According to EV93, RhNiCu2 in I-4m2 has a density of states within about 0.4 eV of the Fermi energy of 1.042 states/eV per atom, a spin polarization around the Fermi energy of -36.40 % and a largest on-site spin moment of 0.626 μB.

At the HSE06 hybrid DFT level, Ga3Ni9BC2 in P-3m1 shows a density of states within about 0.4 eV of the Fermi energy of 0.328 states/eV per atom.

According to r²SCAN+SOC, neutral Va_{Zr} in zirconium molybdenum silicide Zr2MoSi6 in C222 (36-atom cell) has a density of states within about 0.4 eV of the Fermi energy of 0.321 states/eV per atom.

At the optB88-vdW level, neutral H_{i} in Nb4Ru intermetallic in P-1 (35-atom cell) shows a density of states within about 0.4 eV of the Fermi energy of 0.774 states/eV per atom.

According to DFT (PBEsol), As_{Co} in B2 AlCo (1 in 16) has a density of states within about 0.4 eV of the Fermi energy of 0.544 states/eV per atom.

At the r²SCAN+rVV10 level, neutral Va_{Ta} in Ta2MoCo9 intermetallic in P-3m1 (36-atom cell) (remark: doubtful: the average over energy may be far from the value at the Fermi level itself, and can even change the other way) shows a density of states within about 0.4 eV of the Fermi energy of 0.985 states/eV per atom.

At the optB88-vdW level, Mo3Co5 intermetallic in Cmmm shows a density of states within about 0.4 eV of the Fermi energy of 1.061 states/eV per atom.

According to r2SCAN meta-GGA, Si substituting for Ga (site 3 of 3) in Y2PdCu3Ga4 in C222 (1 in 12) has a density of states within about 0.4 eV of the Fermi energy of 0.450 states/eV per atom.

According to DFT (PBEsol), HfPd2In intermetallic in P4/mmm (under +1.6% of biaxial strain in the (001) plane (on the ordered crystal's own axes)) has a density of states within about 0.4 eV of the Fermi energy of 0.535 states/eV per atom.

According to HISS, P_{S} (site 4 of 7) in ZrHf3S7Te in P3m1 (1 in 28) has a density of states within about 0.4 eV of the Fermi energy of 0.119 states/eV per atom.

At the DFT (PBEsol) level, Ni_{Au} in MgYAu2 intermetallic in Fm-3m (1 in 16) shows a density of states within about 0.4 eV of the Fermi energy of 0.536 states/eV per atom.

At the r²SCAN+rVV10 level, Cr substituting for Fe (site 1 of 4) in Fe4Co4PtNi in P4mm (1 in 16) shows a density of states within about 0.4 eV of the Fermi energy of 0.483 states/eV per atom, a spin polarization around the Fermi energy of -31.37 % and a largest on-site spin moment of 3.115 μB.

According to rev-vdW-DF2, Sr4Pt2Cu6PbAs7 in C2 (close pair) has a density of states within about 0.4 eV of the Fermi energy of 0.385 states/eV per atom.

According to HSEsol, Nb6CuPb intermetallic in Pm-3 has a density of states within about 0.4 eV of the Fermi energy of 0.962 states/eV per atom.

At the optB88-vdW level, La8PtPd5 in I-4 shows a density of states within about 0.4 eV of the Fermi energy of 1.003 states/eV per atom.

At the optPBE-vdW level, V4GaC2 in Cmcm shows a density of states within about 0.4 eV of the Fermi energy of 0.653 states/eV per atom.

At the rVV10 level, neutral Va_{Ni} (site 4 of 4) in RhNi4CuAl6 intermetallic in Amm2 (24-atom cell) shows a density of states within about 0.4 eV of the Fermi energy of 0.382 states/eV per atom.

According to DFT (PBEsol), Ga_{Si} (5-fold site) in calcium palladium tin silicide Ca2Pd4SnSi3 in P-4m2 (1 in 12) has a density of states within about 0.4 eV of the Fermi energy of 0.474 states/eV per atom.

At the WC level, Se_{B} in scandium rhodium zinc boride Sc2Rh5ZnB2 in P4/mbm (1 in 8) shows a density of states within about 0.4 eV of the Fermi energy of 0.355 states/eV per atom.

At the HSE06 hybrid DFT level, YbAu4 intermetallic in C2/m shows a density of states within about 0.4 eV of the Fermi energy of 0.389 states/eV per atom.

At the DFT (PBEsol) level, Mn substituting for Co (site 2 of 3) in WCo4Al in P-3m1 (1 in 24) (remark: doubtful) shows a density of states within about 0.4 eV of the Fermi energy of 1.296 states/eV per atom, a spin polarization around the Fermi energy of -5.79 %, a net spin magnetization integrated over the cell of 3.998 μB and a largest on-site spin moment of 0.657 μB.

At the LAK level, Sr6NbO8 in Fm-3m shows a density of states within about 0.4 eV of the Fermi energy of 0.447 states/eV per atom.

At the BEEF-vdW level, neutral Va_{Cu} (site 1 of 2) in MnAuCu6 intermetallic in P-6m2 (24-atom cell) (remark: not the ground state) shows a density of states within about 0.4 eV of the Fermi energy of 0.441 states/eV per atom, a spin polarization around the Fermi energy of -30.03 %, a net spin magnetization integrated over the cell of 11.9 μB and a largest on-site spin moment of 3.834 μB.

According to HSE06 hybrid DFT, neutral Va_{Ta} in YTa2Ni9 intermetallic in R-3m (36-atom cell) has a density of states within about 0.4 eV of the Fermi energy of 0.627 states/eV per atom.